Calculated properties

Task: estimate the DD-PBE0 on HSE06 geometries result for B on C's site next to interstitial H in 3C-SiC (space group F-43m) (3C polytype, charge +1, spin 1/2, about C2v symmetry, nucleus: C with 4 Si at 1.87 to 1.89 Å, 3.12 Å from the atom with the most spin, mean of 4 alike) (remark: probably depends on the cell's size).
Answer: isotropic ¹³C hyperfine coupling a 1.67 MHz, axial ¹³C hyperfine coupling b (A∥ = a + 2b) 2.86 MHz and net spin on the atom (in its Voronoi cell) 0.024 electrons

Task: estimate the HSE result for B on C's site next to interstitial C in C (space group Fd-3m) (charge 0, spin 1/2, about Cs symmetry, nucleus: C with 4 C at 1.35 to 1.54 Å, 1.35 Å from the atom with the most spin).
Answer: isotropic ¹³C hyperfine coupling a -24.9 MHz, axial ¹³C hyperfine coupling b (A∥ = a + 2b) 2.09 MHz, net spin on the atom (in its Voronoi cell) 0.000 electrons, net s spin on the atom (in its PAW sphere) -0.004 electrons and net p spin on the atom (in its PAW sphere) -0.018 electrons